1. RbC$_{6}$ in P6/mmm, no. 191: r2SCAN meta-GGA E$_{form}$ -0.01 eV/atom
2. Pt4Bi3Sb5 in P-1: r2SCAN meta-GGA E$_{form}$ -0.42 eV/atom